Simulation summary

According to r²SCAN, beta1-K2ThF6 has a rms displacement along one axis at 0 K (K) of 0.060 Å, a rms displacement along one axis at 0 K (Th) of 0.030 Å and a rms displacement along one axis at 0 K (F) of 0.066 Å. According to r²SCAN, rhombohedral Nd1 O1 P1 Zn1 [R-3m] has a rms displacement along one axis at 0 K (Nd) of 0.032 Å, a rms displacement along one axis at 0 K (Zn) of 0.046 Å, a rms displacement along one axis at 0 K (P) of 0.048 Å and a rms displacement along one axis at 0 K (O) of 0.056 Å. At the r²SCAN level, hexagonal S8 Ta5 [P6_3/mmc] shows a rms displacement along one axis at 0 K (Ta) of 0.028 Å and a rms displacement along one axis at 0 K (S) of 0.044 Å. At the r2SCAN+rVV10 level, orthorhombic K2 Mn1 Te2 [Ibam] shows a rms displacement along one axis at 0 K (K) of 0.068 Å, a rms displacement along one axis at 0 K (Mn) of 0.051 Å and a rms displacement along one axis at 0 K (Te) of 0.047 Å. According to r²SCAN, orthorhombic Al2 N4 Sr3 [Pnna] has a rms displacement along one axis at 0 K (Sr) of 0.041 Å, a rms displacement along one axis at 0 K (Al) of 0.044 Å and a rms displacement along one axis at 0 K (N) of 0.059 Å. According to r2SCAN+rVV10, tetragonal CmTeCl [P4/nmm] has a rms displacement along one axis at 0 K (Cm) of 0.032 Å, a rms displacement along one axis at 0 K (Te) of 0.037 Å and a rms displacement along one axis at 0 K (Cl) of 0.053 Å. At the r2SCAN+rVV10 level, trigonal B2 F2 O3 Sn1 [P31m] shows a rms displacement along one axis at 0 K (Sn) of 0.038 Å, a rms displacement along one axis at 0 K (B) of 0.050 Å, a rms displacement along one axis at 0 K (O) of 0.052 Å and a rms displacement along one axis at 0 K (F) of 0.057 Å. According to r²SCAN, monoclinic K2 Mn3 S4 [P2/c] has a rms displacement along one axis at 0 K (K) of 0.071 Å, a rms displacement along one axis at 0 K (Mn) of 0.050 Å and a rms displacement along one axis at 0 K (S) of 0.056 Å. At the r2SCAN+rVV10 level, rhombohedral boron monosulfide shows a rms displacement along one axis at 0 K (B) of 0.054 Å and a rms displacement along one axis at 0 K (S) of 0.044 Å. According to r²SCAN, smithsonite (zinc(II) carbonate) has a rms displacement along one axis at 0 K (Zn) of 0.042 Å, a rms displacement along one axis at 0 K (C) of 0.049 Å and a rms displacement along one axis at 0 K (O) of 0.056 Å. According to r2SCAN+rVV10, tetragonal Ag1 In1 Mg2 Te4 [I-42m] has a rms displacement along one axis at 0 K (Ag) of 0.054 Å, a rms displacement along one axis at 0 K (Mg) of 0.064 Å, a rms displacement along one axis at 0 K (In) of 0.044 Å and a rms displacement along one axis at 0 K (Te) of 0.044 Å. At the r2SCAN+U level, FeTi2O2(PO4)2 [P21/c] shows a rms displacement along one axis at 0 K (Fe) of 0.043 Å, a rms displacement along one axis at 0 K (Ti) of 0.039 Å, a rms displacement along one axis at 0 K (P) of 0.039 Å and a rms displacement along one axis at 0 K (O) of 0.059 Å.